Simulation summary

formula	case	theory	remark	ΔH(298 K) relative to separated reactants [kJ/mol]
reactant complex of the gas-phase ligand exchange Cu(iPr-amd) + SiH2I2 → CuI + SiH2IN(C(CH3)(NCH(CH3)2))(CH(CH3)2)	singlet; iPr-amd: N,N'-diisopropylacetamidinate	PBE0-D3(BJ)//ωB97X-D3(BJ)	not checked against measurements	-111.6
product complex of the gas-phase ligand exchange Mo(CH2CHCH2)Cp(CO)2 + TiCl4 → MoCpCl(CO)2 + Ti(CH2CHCH2)Cl3	multiplicity: singlet	PW6B95-D3(BJ)//ωB97X-D3(BJ)	not checked against measurements	27.1
product complex of the gas-phase abstraction Al(N(CH3)2)3 + O → Al(CH3NCH2)(N(CH3)2)2 + OH	triplet spin state	PW6B95-D3(BJ)//ωB97X-D3(BJ)	not checked against measurements	-361.4
the reactant complex of the gas-phase ligand exchange ScCp2Cl + AlCl3 → ScCpCl2 + AlCpCl2	singlet	ωB97M-V//ωB97X-D3(BJ)	not checked against measurements	-177.6
the reactant complex of the gas-phase protolysis Al(CH3)2Cl + CH3C(O)OH → Al(CH3C(O)O)(CH3)Cl + CH4	singlet	PBE0-D3(BJ)//ωB97X-D3(BJ)	not checked against measurements	-124.2
reactant complex of the gas-phase oxidative addition Rh(C2H4)(acac) + CH4 → RhH(C2H4)(acac)(CH3)	singlet; acac: acetylacetonate	ωB97M-V//ωB97X-D3(BJ)	not checked against measurements	-50.4
gas-phase adduct of InF3 with SiHCl3 preceding the silylation step that forms In(SiCl3)F2 and HF	multiplicity: singlet	ωB97M-V//ωB97X-D3(BJ)	not checked against measurements	-48.1
the reactant complex of the gas-phase oxidative addition PtCl2(CO) + HBr → PtHBrCl2(CO)	singlet	PW6B95-D3(BJ)//ωB97X-D3(BJ)	not checked against measurements	-85.3